Relaxed structures from a DFT study of interstitial B at the C core of the basal 30° Shockley partial in SiC (P63mc)

They can include metastable forms and reference structures, such as a clean host or a free molecule. Learned potentials proposed many of the starting structures, and made any amorphous part.

The defect in the dipole's cell (BC448Si448, charge -3), relaxed in r2SCAN:
897
Lattice="19.1785 -20.1684 -0.681 18.2296 20.1684 0.7312 0 0 12.3107" pbc="T T T"
C 15.386 -0.333 0.032
C 19.056 -2.835 0.141
Si 20.82 -2.2 0.122
Si 11.779 0.258 0.077
C 17.264 -17.956 0.197
Si 20.829 -17.331 0.204
C 20.899 -5.354 0.236
Si 19.107 -4.729 0.218
C 13.737 -2.862 0.231
C 24.433 -2.801 0.181
Si 15.482 -2.22 0.16
Si 26.209 -2.137 0.195
C 15.552 -15.433 0.291
C 20.885 -15.439 0.258
Si 19.113 -14.811 0.267
C 19.145 -12.912 0.301
C 24.502 -12.923 0.326
Si 15.589 -12.29 0.331
Si 20.928 -12.292 0.301
C 15.594 -10.403 0.323
C 20.934 -10.397 0.305
Si 17.371 -9.772 0.302
Si 22.716 -9.764 0.327
C 12.034 -7.892 0.348
C 17.363 -7.879 0.278
C 22.707 -7.861 0.317
Si 15.582 -7.26 0.291
Si 20.919 -7.245 0.281
C 15.563 -5.375 0.256
Si 13.779 -4.75 0.29
Si 24.474 -4.697 0.276
C 13.809 -12.903 0.371
C 10.259 -10.391 0.427
C 26.289 -10.403 0.389
Si 12.039 -9.773 0.373
Si 10.256 -7.276 0.407
Si 26.285 -7.213 0.393
C 10.254 -5.408 0.41
C 26.281 -5.3 0.358
Si 10.23 -2.253 0.43
C 10.217 -0.467 0.435
Si 28.071 -9.77 0.453
C 28.066 -7.856 0.478
Si 8.483 -4.78 0.517
Si 29.895 -4.699 0.544
C 31.671 -5.352 0.599
C 8.481 -2.919 0.592
C 29.937 -2.803 0.604
C 3.212 -2.845 0.682
Si 4.992 -2.217 0.676
Si 31.752 -2.19 0.693
C 5.048 -0.327 0.787
C 31.876 -0.298 0.841
Si 8.654 0.249 0.807
Si 3.308 0.316 0.798
Si 35.414 0.326 0.846
Si 30.142 0.348 0.913
C 3.416 2.205 0.888
C 8.819 2.142 1.037
C 30.2 2.243 1.028
Si 7.038 2.794 0.963
Si 33.738 2.847 0.966
C 7.082 4.694 1.011
Si 5.3 5.339 0.977
Si 28.482 2.973 1.144
Si 10.699 5.294 1.128
Si 32.02 5.372 1.074
C 10.693 7.213 1.131
Si 7.112 7.857 1.05
C 28.49 4.828 1.165
Si 26.713 5.42 1.243
C 26.71 7.298 1.236
Si 12.473 7.851 1.207
Si 28.492 7.904 1.176
C 12.466 9.753 1.217
Si 24.927 10.4 1.232
C 24.927 12.278 1.229
Si 12.471 12.923 1.249
C 24.998 2.253 1.314
Si 12.529 2.781 1.331
C 12.503 4.686 1.251
C 23.182 4.753 1.321
Si 16.078 5.347 1.318
Si 21.405 5.372 1.34
C 16.054 7.245 1.28
C 21.385 7.264 1.31
Si 17.829 7.875 1.303
Si 23.156 7.896 1.287
C 17.818 9.764 1.294
C 23.15 9.775 1.27
Si 14.248 10.389 1.262
Si 19.597 10.399 1.295
C 14.252 12.289 1.284
C 19.601 12.291 1.305
Si 17.826 12.916 1.313
Si 23.158 12.911 1.277
C 17.849 14.803 1.347
C 23.171 14.791 1.313
Si 16.078 15.439 1.344
Si 21.408 15.433 1.348
Si 25.076 0.353 1.434
C 14.356 2.189 1.404
C 19.71 2.216 1.417
Si 17.921 2.835 1.412
Si 23.225 2.865 1.368
C 17.868 4.726 1.35
C 16.126 17.332 1.406
Si 17.915 17.967 1.428
C 18.064 -0.322 1.545
C 23.345 -0.297 1.52
Si 19.809 0.32 1.517
C 17.991 19.859 1.51
C 12.767 -0.363 1.637
Si 14.493 0.29 1.568
C 19.925 -17.958 1.73
Si 18.161 -17.328 1.745
C 16.399 -2.848 1.702
C 21.733 -2.823 1.686
Si 18.152 -2.21 1.665
Si 23.502 -2.181 1.684
C 18.215 -15.438 1.801
Si 16.447 -14.809 1.83
Si 21.789 -14.817 1.807
C 21.821 -12.914 1.84
Si 18.256 -12.292 1.843
C 18.262 -10.401 1.841
Si 20.041 -9.77 1.84
C 14.701 -7.888 1.84
C 20.032 -7.872 1.822
Si 18.249 -7.254 1.81
C 18.229 -5.366 1.769
C 23.583 -5.335 1.817
Si 16.443 -4.74 1.775
Si 21.784 -4.719 1.769
C 27.206 -2.722 1.816
Si 12.849 -2.241 1.777
C 16.475 -12.912 1.863
Si 12.929 -12.277 1.919
Si 23.608 -12.297 1.861
C 12.93 -10.398 1.905
C 23.612 -10.396 1.873
Si 14.707 -9.775 1.866
Si 25.395 -9.762 1.918
C 25.388 -7.849 1.921
Si 12.922 -7.274 1.874
Si 23.598 -7.232 1.86
C 12.913 -5.4 1.851
Si 11.136 -4.783 1.936
Si 27.191 -4.655 1.904
C 11.117 -2.913 1.943
Si 9.367 -9.773 1.974
C 9.363 -7.898 1.955
Si 7.589 -7.276 2.027
Si 28.965 -7.225 2.034
C 7.594 -5.407 2.059
C 28.975 -5.319 2.052
Si 5.835 -4.749 2.12
Si 29.051 -2.157 2.144
Si 32.579 -4.723 2.163
C 5.859 -2.861 2.191
C 32.628 -2.827 2.231
Si 7.642 -2.251 2.157
Si 2.342 -2.205 2.233
Si 34.427 -2.198 2.272
C 7.711 -0.364 2.295
C 2.41 -0.313 2.318
Si 0.658 0.323 2.33
Si 5.974 0.293 2.333
Si 27.635 0.551 2.347
C 34.513 -0.306 2.373
Si 32.758 0.334 2.407
Si 4.332 2.824 2.446
C 29.271 -0.293 2.457
C 6.106 2.182 2.468
C 32.841 2.22 2.5
C 4.39 4.718 2.499
Si 9.785 2.727 2.622
Si 31.092 2.862 2.569
C 9.797 4.652 2.637
C 31.125 4.751 2.619
Si 8.002 5.306 2.57
C 8.011 7.222 2.595
C 27.617 2.369 2.707
Si 29.373 5.416 2.698
C 29.38 7.295 2.708
Si 9.795 7.848 2.659
C 9.788 9.756 2.682
Si 11.57 10.392 2.747
Si 25.852 2.918 2.825
C 25.826 4.791 2.799
Si 13.399 5.328 2.79
Si 24.056 5.396 2.845
C 13.379 7.232 2.76
C 18.722 7.255 2.849
C 24.044 7.281 2.824
Si 15.156 7.865 2.809
Si 20.495 7.884 2.847
Si 25.821 7.903 2.781
C 15.145 9.758 2.807
C 20.486 9.77 2.832
C 25.816 9.777 2.763
Si 16.925 10.394 2.83
Si 22.263 10.403 2.814
C 11.569 12.299 2.773
C 16.93 12.29 2.846
C 22.266 12.29 2.818
Si 15.151 12.916 2.833
Si 20.494 12.916 2.846
C 11.623 2.136 2.864
C 22.358 2.23 2.925
Si 15.25 2.823 2.928
Si 20.579 2.847 2.944
C 15.198 4.715 2.857
C 20.528 4.736 2.889
Si 18.746 5.359 2.884
C 15.175 14.806 2.867
C 20.514 14.8 2.881
Si 18.746 15.437 2.896
C 26.053 -0.248 2.99
Si 22.449 0.336 3.039
C 17.052 2.208 2.96
C 18.789 17.329 2.956
C 15.454 -0.335 3.098
C 20.704 -0.311 3.079
Si 17.177 0.311 3.068
C 19.055 -2.835 3.222
Si 15.509 -2.222 3.233
Si 20.817 -2.199 3.202
Si 11.822 0.235 3.16
C 17.265 -17.956 3.275
Si 20.831 -17.332 3.282
C 20.887 -15.44 3.336
Si 19.114 -14.811 3.345
C 15.574 -5.381 3.332
C 20.899 -5.354 3.315
Si 19.107 -4.73 3.297
C 13.771 -2.878 3.3
C 24.449 -2.788 3.258
Si 26.236 -2.117 3.279
C 15.553 -15.433 3.368
C 13.81 -12.904 3.448
C 19.145 -12.912 3.379
C 24.504 -12.925 3.403
Si 15.59 -12.292 3.408
Si 20.929 -12.293 3.379
C 15.596 -10.406 3.401
C 20.934 -10.398 3.383
Si 17.372 -9.774 3.38
Si 22.715 -9.766 3.405
C 12.036 -7.898 3.426
C 17.367 -7.881 3.356
C 22.707 -7.863 3.395
Si 15.587 -7.265 3.368
Si 20.92 -7.246 3.359
C 26.283 -5.3 3.434
Si 13.793 -4.763 3.364
Si 24.48 -4.69 3.353
C 10.257 -10.391 3.506
C 26.29 -10.404 3.467
Si 12.039 -9.777 3.451
Si 28.071 -9.77 3.531
Si 10.253 -7.291 3.482
Si 26.286 -7.213 3.469
C 10.251 -5.431 3.485
Si 10.261 -2.345 3.53
C 28.067 -7.856 3.555
Si 8.482 -4.79 3.591
Si 29.893 -4.7 3.627
C 31.67 -5.353 3.678
C 8.487 -2.921 3.663
C 29.933 -2.805 3.694
Si 4.991 -2.215 3.747
C 3.211 -2.845 3.756
Si 31.746 -2.185 3.778
C 5.059 -0.325 3.849
Si 8.605 0.238 3.815
C 31.856 -0.295 3.938
Si 3.315 0.315 3.867
Si 35.417 0.326 3.923
C 10.279 -0.526 3.984
Si 30.102 0.356 4.008
C 3.419 2.204 3.965
Si 7.04 2.793 4.037
Si 33.738 2.847 4.043
C 8.827 2.129 4.095
C 30.202 2.241 4.112
C 7.087 4.691 4.087
Si 5.302 5.337 4.053
Si 7.114 7.856 4.128
Si 28.476 2.928 4.231
C 28.485 4.803 4.247
Si 10.707 5.302 4.197
Si 32.021 5.372 4.152
C 10.696 7.217 4.205
C 12.511 4.69 4.319
Si 26.715 5.413 4.321
C 26.711 7.294 4.313
Si 12.475 7.853 4.283
Si 28.491 7.905 4.254
C 12.467 9.754 4.294
C 23.15 9.776 4.347
Si 14.249 10.39 4.34
Si 24.928 10.402 4.31
C 24.928 12.282 4.307
Si 12.471 12.922 4.327
C 24.997 2.262 4.389
Si 12.55 2.791 4.39
Si 23.225 2.867 4.444
C 17.868 4.726 4.43
C 23.181 4.754 4.399
Si 16.078 5.347 4.398
Si 21.405 5.372 4.418
C 16.054 7.245 4.36
C 21.385 7.265 4.388
Si 17.828 7.875 4.381
Si 23.156 7.897 4.364
C 17.818 9.764 4.372
Si 19.597 10.399 4.373
C 14.252 12.29 4.361
C 19.601 12.291 4.383
Si 17.826 12.916 4.391
Si 23.158 12.911 4.353
C 17.849 14.803 4.425
C 23.171 14.791 4.388
Si 16.079 15.439 4.421
Si 21.407 15.433 4.425
Si 25.113 0.37 4.496
C 14.377 2.193 4.469
C 19.711 2.216 4.498
Si 17.922 2.836 4.493
C 16.127 17.332 4.483
Si 17.917 17.967 4.505
C 12.895 -0.366 4.646
C 18.064 -0.32 4.638
C 23.363 -0.289 4.582
Si 14.57 0.297 4.609
Si 19.809 0.321 4.604
C 17.994 19.859 4.587
Si 18.154 -2.209 4.748
C 19.928 -17.959 4.807
Si 18.162 -17.329 4.823
C 18.23 -5.366 4.849
Si 21.785 -4.717 4.846
C 16.401 -2.846 4.788
C 21.736 -2.82 4.762
Si 12.888 -2.26 4.833
Si 23.507 -2.174 4.757
C 18.216 -15.438 4.878
Si 16.447 -14.809 4.909
Si 21.791 -14.817 4.885
C 16.475 -12.913 4.942
C 21.822 -12.915 4.918
Si 18.256 -12.293 4.921
Si 23.61 -12.299 4.94
C 18.262 -10.402 4.919
Si 14.71 -9.78 4.944
Si 20.041 -9.77 4.918
C 14.709 -7.896 4.917
C 20.033 -7.873 4.9
Si 18.249 -7.254 4.889
Si 23.599 -7.232 4.936
C 12.934 -5.424 4.927
C 23.584 -5.335 4.891
Si 16.444 -4.739 4.855
C 27.197 -2.733 4.897
Si 12.929 -12.277 4.996
C 12.931 -10.398 4.984
C 23.612 -10.397 4.951
Si 25.395 -9.763 4.996
C 9.363 -7.897 5.037
C 25.389 -7.848 4.998
Si 12.932 -7.288 4.951
Si 11.158 -4.835 5.002
Si 27.188 -4.659 4.982
C 11.179 -3.011 4.983
Si 9.366 -9.773 5.054
Si 7.59 -7.271 5.107
Si 28.964 -7.227 5.113
C 7.594 -5.397 5.139
C 28.972 -5.323 5.13
Si 5.831 -4.75 5.197
Si 32.581 -4.724 5.24
Si 7.616 -2.245 5.222
Si 29.022 -2.146 5.224
C 5.848 -2.865 5.264
C 32.633 -2.83 5.306
Si 2.345 -2.205 5.31
Si 34.43 -2.198 5.349
C 7.651 -0.363 5.314
C 2.421 -0.313 5.395
C 34.521 -0.307 5.447
Si 0.663 0.322 5.408
Si 5.954 0.3 5.412
C 29.158 -0.263 5.518
Si 32.77 0.335 5.475
C 6.106 2.182 5.542
Si 4.334 2.825 5.523
C 10.355 -0.504 5.587
C 32.845 2.221 5.577
Si 31.096 2.864 5.644
C 4.392 4.717 5.576
Si 8.004 5.302 5.648
Si 9.816 2.759 5.677
C 9.808 4.666 5.704
C 31.127 4.752 5.696
C 8.012 7.219 5.673
Si 9.795 7.844 5.737
C 27.589 2.373 5.78
Si 29.374 5.418 5.767
C 13.376 7.23 5.839
C 29.38 7.296 5.782
C 9.788 9.754 5.76
C 25.816 9.777 5.84
Si 11.57 10.391 5.825
C 11.665 2.165 5.923
Si 25.838 2.929 5.9
C 15.193 4.714 5.939
C 25.821 4.798 5.879
Si 13.394 5.325 5.872
Si 24.052 5.399 5.923
C 18.723 7.255 5.927
C 24.043 7.284 5.901
Si 15.154 7.864 5.887
Si 20.495 7.884 5.925
Si 25.82 7.903 5.858
C 15.144 9.758 5.885
C 20.486 9.77 5.91
Si 16.925 10.394 5.908
Si 22.263 10.403 5.891
C 11.568 12.298 5.851
C 16.93 12.289 5.924
C 22.266 12.29 5.895
Si 15.151 12.915 5.911
Si 20.494 12.917 5.923
C 15.177 14.805 5.944
C 25.947 -0.286 6.045
C 17.045 2.207 6.042
C 22.361 2.23 6.004
Si 15.242 2.822 6.01
Si 20.581 2.847 6.024
C 20.529 4.736 5.968
Si 18.746 5.359 5.963
C 20.514 14.801 5.958
Si 18.747 15.437 5.974
C 18.79 17.33 6.034
Si 11.935 0.271 6.083
Si 22.46 0.336 6.11
Si 27.589 0.555 6.144
C 15.422 -0.331 6.199
C 20.712 -0.311 6.159
Si 17.16 0.311 6.162
C 19.057 -2.834 6.303
C 24.432 -2.801 6.337
Si 15.503 -2.22 6.318
Si 20.821 -2.199 6.281
C 17.265 -17.956 6.353
Si 20.833 -17.333 6.36
C 15.552 -15.433 6.447
C 20.888 -15.441 6.413
Si 19.115 -14.812 6.423
C 17.365 -7.88 6.434
Si 15.586 -7.262 6.446
Si 20.92 -7.245 6.437
C 15.571 -5.378 6.412
C 20.9 -5.354 6.393
Si 13.79 -4.758 6.444
Si 19.108 -4.729 6.376
Si 24.474 -4.697 6.431
C 13.76 -2.869 6.389
Si 10.258 -2.266 6.44
Si 26.209 -2.137 6.351
C 13.81 -12.904 6.527
C 19.146 -12.913 6.457
C 24.506 -12.93 6.48
Si 15.59 -12.291 6.488
Si 20.929 -12.294 6.457
C 15.595 -10.405 6.481
C 20.935 -10.398 6.461
C 26.29 -10.406 6.544
Si 12.039 -9.774 6.53
Si 17.372 -9.774 6.458
Si 22.716 -9.765 6.482
C 12.033 -7.894 6.504
C 22.708 -7.862 6.472
Si 26.285 -7.213 6.548
C 26.281 -5.301 6.514
Si 8.949 0.273 6.487
C 10.258 -10.391 6.584
Si 28.071 -9.771 6.609
C 28.066 -7.857 6.633
Si 10.251 -7.284 6.564
C 10.248 -5.418 6.56
Si 8.486 -4.762 6.665
Si 29.895 -4.699 6.7
C 8.483 -2.867 6.733
C 31.671 -5.353 6.755
C 3.213 -2.845 6.835
C 29.937 -2.803 6.759
Si 4.992 -2.216 6.825
Si 31.752 -2.19 6.848
C 5.071 -0.328 6.937
C 31.876 -0.298 6.996
Si 3.321 0.314 6.951
Si 35.415 0.326 7
C 3.424 2.202 7.043
Si 30.142 0.348 7.068
C 8.868 2.126 7.129
Si 7.063 2.761 7.103
Si 33.738 2.847 7.121
Si 5.309 5.328 7.131
C 30.2 2.243 7.183
C 7.095 4.673 7.164
Si 32.02 5.372 7.23
Si 7.114 7.854 7.206
Si 28.482 2.973 7.299
C 28.49 4.828 7.321
Si 10.698 5.29 7.287
C 10.691 7.209 7.288
Si 28.492 7.903 7.332
C 12.502 4.689 7.406
Si 26.713 5.419 7.398
C 16.053 7.245 7.438
C 26.71 7.297 7.391
Si 12.473 7.849 7.363
Si 23.156 7.897 7.442
C 12.465 9.752 7.372
C 17.818 9.764 7.449
C 23.15 9.776 7.425
Si 14.248 10.388 7.418
Si 24.928 10.401 7.387
C 14.252 12.289 7.439
C 24.928 12.282 7.383
Si 12.471 12.922 7.405
Si 23.157 12.91 7.431
C 24.998 2.253 7.47
Si 12.533 2.792 7.483
Si 23.225 2.866 7.525
C 17.866 4.726 7.509
C 23.182 4.753 7.477
Si 16.076 5.347 7.477
Si 21.406 5.372 7.496
C 21.385 7.264 7.466
Si 17.828 7.875 7.459
Si 19.596 10.399 7.451
C 19.601 12.291 7.461
Si 17.826 12.916 7.468
C 17.849 14.803 7.502
C 23.17 14.79 7.466
Si 16.078 15.439 7.499
Si 21.407 15.433 7.503
Si 25.076 0.353 7.591
C 14.351 2.191 7.553
C 19.707 2.216 7.576
Si 17.918 2.835 7.572
C 16.127 17.332 7.561
Si 17.917 17.967 7.583
C 12.713 -0.355 7.732
C 18.058 -0.321 7.718
C 23.345 -0.297 7.678
Si 14.473 0.295 7.698
Si 19.806 0.32 7.682
C 17.993 19.859 7.664
C 21.734 -2.823 7.843
Si 18.15 -2.21 7.828
Si 23.503 -2.181 7.841
C 19.927 -17.958 7.884
Si 18.162 -17.328 7.9
C 18.227 -5.365 7.927
Si 16.441 -4.738 7.935
Si 21.784 -4.719 7.926
C 16.395 -2.845 7.869
Si 12.838 -2.241 7.909
C 18.216 -15.438 7.956
Si 16.447 -14.809 7.986
Si 21.793 -14.819 7.962
C 16.475 -12.912 8.02
C 21.823 -12.916 7.995
Si 18.256 -12.292 7.999
Si 23.61 -12.3 8.016
C 18.262 -10.401 7.997
C 23.612 -10.398 8.028
Si 14.706 -9.773 8.021
Si 20.04 -9.77 7.996
C 14.699 -7.884 7.994
C 20.032 -7.872 7.978
Si 12.919 -7.268 8.028
Si 18.248 -7.253 7.967
Si 23.598 -7.232 8.016
C 12.907 -5.389 8.002
C 23.583 -5.335 7.972
C 11.097 -2.876 8.034
C 27.206 -2.723 7.971
Si 12.929 -12.276 8.075
C 12.929 -10.397 8.062
Si 9.367 -9.77 8.132
Si 25.395 -9.763 8.073
C 9.363 -7.894 8.115
C 25.388 -7.849 8.076
Si 11.129 -4.765 8.064
Si 27.191 -4.655 8.059
Si 7.59 -7.269 8.181
Si 28.965 -7.225 8.19
C 7.595 -5.395 8.21
C 28.975 -5.32 8.207
B 9.092 -0.363 8.233
Si 5.828 -4.757 8.275
Si 32.579 -4.723 8.318
C 5.836 -2.872 8.347
Si 29.051 -2.157 8.3
C 32.628 -2.827 8.386
Si 7.604 -2.283 8.362
Si 2.344 -2.204 8.389
Si 34.427 -2.198 8.427
C 2.414 -0.313 8.47
C 34.514 -0.306 8.527
Si 0.661 0.323 8.483
Si 5.979 0.287 8.502
Si 27.635 0.551 8.503
C 29.271 -0.293 8.612
Si 32.758 0.334 8.562
C 6.125 2.175 8.62
Si 4.342 2.819 8.6
C 7.634 -0.423 8.728
C 32.841 2.219 8.655
Si 31.092 2.862 8.725
C 4.395 4.713 8.654
Si 8 5.296 8.726
Si 9.785 2.701 8.784
C 9.79 4.632 8.792
C 31.125 4.751 8.774
C 8.011 7.216 8.751
Si 9.793 7.844 8.816
C 9.788 9.753 8.838
C 27.618 2.369 8.862
Si 29.373 5.416 8.853
C 13.376 7.229 8.917
C 29.38 7.295 8.863
Si 25.821 7.904 8.936
C 25.817 9.779 8.917
Si 11.569 10.39 8.902
C 11.568 12.298 8.928
C 11.622 2.145 9.016
Si 25.852 2.919 8.981
C 15.19 4.711 9.016
C 20.528 4.736 9.046
C 25.827 4.792 8.955
Si 13.391 5.325 8.952
Si 18.745 5.359 9.041
Si 24.056 5.396 9.001
C 18.722 7.254 9.004
C 24.045 7.282 8.979
Si 15.154 7.863 8.965
Si 20.495 7.884 9.002
C 15.144 9.757 8.963
C 20.486 9.77 8.988
Si 16.925 10.394 8.986
Si 22.263 10.404 8.969
C 16.93 12.289 9.001
C 22.266 12.29 8.973
Si 15.151 12.915 8.988
Si 20.494 12.917 9.001
C 15.175 14.806 9.022
C 20.514 14.801 9.036
C 26.054 -0.248 9.145
C 17.035 2.205 9.119
C 22.357 2.23 9.082
Si 15.233 2.818 9.091
Si 20.578 2.847 9.101
Si 18.747 15.437 9.052
C 18.79 17.329 9.111
C 20.703 -0.312 9.238
Si 17.134 0.309 9.231
Si 22.448 0.336 9.196
C 15.379 -0.332 9.264
Si 11.784 0.251 9.258
C 17.265 -17.956 9.429
Si 20.831 -17.331 9.436
C 19.054 -2.835 9.381
C 24.45 -2.788 9.414
Si 15.48 -2.22 9.392
Si 20.816 -2.2 9.36
Si 26.237 -2.117 9.435
C 10.094 -0.483 9.407
C 15.552 -15.433 9.523
C 20.887 -15.439 9.49
Si 19.114 -14.811 9.5
C 19.145 -12.912 9.534
Si 20.929 -12.293 9.534
C 20.934 -10.398 9.538
Si 17.37 -9.772 9.535
C 17.362 -7.878 9.511
C 22.706 -7.863 9.55
Si 15.58 -7.258 9.523
Si 20.919 -7.246 9.515
C 15.56 -5.373 9.488
C 20.898 -5.354 9.471
Si 13.776 -4.747 9.522
Si 19.106 -4.729 9.454
Si 24.481 -4.691 9.508
C 13.731 -2.857 9.461
C 13.81 -12.903 9.604
C 24.503 -12.926 9.559
Si 15.59 -12.289 9.564
C 15.594 -10.402 9.557
C 26.289 -10.405 9.621
Si 12.039 -9.771 9.607
Si 22.715 -9.766 9.559
C 12.035 -7.89 9.581
Si 10.258 -7.274 9.637
Si 26.286 -7.213 9.624
C 10.256 -5.403 9.634
C 26.283 -5.301 9.59
Si 10.217 -2.32 9.634
C 10.258 -10.389 9.661
Si 28.071 -9.771 9.686
C 28.067 -7.857 9.71
C 31.67 -5.353 9.833
Si 8.48 -4.796 9.757
Si 29.893 -4.7 9.782
C 8.475 -2.943 9.84
C 29.933 -2.805 9.849
C 3.209 -2.845 9.915
Si 4.986 -2.211 9.912
Si 31.746 -2.185 9.933
C 5.04 -0.322 10.011
Si 3.306 0.317 10.028
C 31.856 -0.295 10.093
Si 35.417 0.326 10.077
C 3.42 2.205 10.118
Si 8.6 0.242 10.238
Si 30.102 0.356 10.163
Si 7.038 2.789 10.202
Si 33.738 2.847 10.198
C 7.085 4.688 10.245
Si 5.302 5.335 10.21
C 8.825 2.123 10.289
C 30.202 2.241 10.267
Si 32.021 5.373 10.307
Si 7.113 7.855 10.283
Si 28.476 2.929 10.386
C 28.485 4.803 10.402
Si 10.694 5.287 10.362
C 10.691 7.208 10.363
Si 12.471 7.848 10.44
Si 28.491 7.907 10.409
C 24.997 2.262 10.544
C 12.499 4.685 10.481
Si 26.715 5.414 10.476
C 16.053 7.244 10.515
C 21.385 7.265 10.543
C 26.712 7.295 10.469
Si 17.828 7.874 10.536
Si 23.156 7.897 10.519
C 12.465 9.751 10.45
C 17.818 9.764 10.527
C 23.15 9.777 10.502
Si 14.247 10.388 10.495
Si 19.596 10.399 10.529
Si 24.928 10.403 10.463
C 14.251 12.289 10.517
C 19.601 12.291 10.538
C 24.929 12.283 10.459
Si 12.471 12.922 10.483
Si 17.826 12.916 10.546
Si 23.158 12.91 10.51
C 23.17 14.789 10.546
C 14.345 2.19 10.633
Si 12.521 2.784 10.567
Si 17.915 2.834 10.648
Si 23.226 2.867 10.599
C 17.865 4.724 10.585
C 23.182 4.754 10.554
Si 16.075 5.345 10.554
Si 21.406 5.373 10.572
C 17.85 14.803 10.58
Si 16.079 15.439 10.577
Si 21.407 15.433 10.582
C 16.127 17.332 10.638
C 23.365 -0.289 10.737
Si 25.114 0.37 10.651
C 19.705 2.215 10.653
Si 17.917 17.967 10.66
C 17.994 19.859 10.74
C 12.713 -0.351 10.839
C 18.044 -0.322 10.788
Si 14.457 0.292 10.786
Si 19.797 0.319 10.756
C 16.385 -2.844 10.941
C 21.737 -2.821 10.917
Si 18.142 -2.21 10.902
Si 23.508 -2.174 10.912
C 19.926 -17.957 10.962
Si 18.161 -17.328 10.978
C 18.215 -15.437 11.033
Si 21.788 -14.815 11.04
Si 18.246 -7.253 11.044
C 18.224 -5.364 11.003
C 23.584 -5.336 11.046
Si 16.436 -4.737 11.011
Si 21.786 -4.717 11.001
Si 12.83 -2.233 11.002
Si 16.446 -14.808 11.064
C 16.475 -12.912 11.097
C 21.821 -12.913 11.073
Si 18.255 -12.291 11.076
Si 23.608 -12.297 11.094
C 12.929 -10.396 11.139
C 18.261 -10.4 11.074
C 23.612 -10.396 11.106
Si 14.706 -9.773 11.099
Si 20.04 -9.769 11.073
C 14.699 -7.885 11.072
C 20.03 -7.871 11.055
Si 12.92 -7.268 11.107
Si 23.599 -7.232 11.091
C 12.908 -5.393 11.083
Si 27.189 -4.659 11.137
C 27.197 -2.733 11.052
Si 12.929 -12.275 11.151
Si 9.369 -9.768 11.208
Si 25.395 -9.762 11.15
C 9.366 -7.889 11.19
C 25.389 -7.848 11.153
Si 11.132 -4.773 11.162
C 11.107 -2.905 11.157
Si 7.588 -7.276 11.263
Si 28.964 -7.226 11.268
C 7.591 -5.41 11.297
C 28.972 -5.323 11.286
Si 5.832 -4.751 11.354
Si 32.581 -4.724 11.395
C 5.849 -2.864 11.424
Si 7.624 -2.247 11.417
Si 29.022 -2.146 11.379
C 32.633 -2.83 11.462
Si 2.343 -2.204 11.468
Si 34.43 -2.198 11.504
C 2.41 -0.312 11.553
C 34.521 -0.307 11.602
Si 0.658 0.323 11.564
Si 5.936 0.297 11.578
Si 32.77 0.335 11.63
C 7.639 -0.369 11.651
C 29.159 -0.263 11.673
C 6.097 2.186 11.704
C 32.845 2.221 11.732
Si 4.328 2.827 11.679
C 4.388 4.72 11.732
Si 31.096 2.864 11.799
Si 8.001 5.305 11.806
C 8.01 7.221 11.829
C 27.589 2.372 11.935
Si 9.787 2.728 11.88
C 9.794 4.651 11.873
C 31.127 4.753 11.851
Si 29.375 5.418 11.922
C 29.381 7.296 11.937
Si 9.793 7.844 11.893
C 9.788 9.754 11.915
C 25.821 4.798 12.034
Si 13.39 5.321 12.028
C 13.376 7.228 11.994
Si 15.153 7.863 12.042
Si 25.821 7.905 12.013
C 15.144 9.757 12.04
C 25.817 9.78 11.994
Si 11.569 10.39 11.98
Si 22.263 10.403 12.047
C 11.568 12.298 12.006
C 11.626 2.158 12.102
Si 25.838 2.929 12.055
C 15.191 4.711 12.093
C 20.529 4.736 12.122
Si 18.747 5.359 12.116
Si 24.053 5.4 12.078
C 18.723 7.254 12.081
C 24.044 7.284 12.057
Si 20.495 7.884 12.08
C 20.486 9.77 12.066
Si 16.925 10.393 12.063
C 16.93 12.289 12.079
C 22.266 12.29 12.051
Si 15.151 12.915 12.066
Si 20.494 12.916 12.079
C 15.176 14.805 12.099
C 20.514 14.8 12.114
Si 18.746 15.437 12.13
C 25.947 -0.286 12.2
C 17.037 2.205 12.196
C 22.361 2.23 12.157
Si 15.233 2.817 12.167
Si 20.58 2.847 12.176
C 18.788 17.329 12.19
C 20.711 -0.312 12.307
Si 17.137 0.309 12.307
Si 22.46 0.336 12.262
Si 27.589 0.555 12.299
